{"formula": "BaGaSb", "sg": "#156", "xc": "r²SCAN+rVV10", "non-polar reference's energy above the crystal [meV/atom]": 113}
{"formula": "La2PN", "sg": "#13", "xc": "r2SCAN meta-GGA", "rms displacement along one axis at 298 K (La) [Å]": 0.088, "rms displacement along one axis at 298 K (P) [Å]": 0.090, "rms displacement along one axis at 298 K (N) [Å]": 0.105}